Calculated properties

compound; symmetry; method; energy relative to competing phases [meV/atom]; DOS at the Fermi level [per eV per atom]
Li₁₅Cu₈Sn₆; No. 147; r²SCAN; 53; 0.27